{"compound": "Y2TiSe5", "space_group": "Pnma, No. 62", "system": "no spin", "method": "r2SCAN+rVV10", "mass density [g/cc]": 5.84, "cohesive energy of the solid [eV per atom]": 5.20}
{"compound": "TcAg2Zn", "space_group": "P-31m, No. 162", "method": "r²SCAN", "mass density [g/cc]": 10.09, "energy above the convex hull of competing phases [meV/atom]": 44}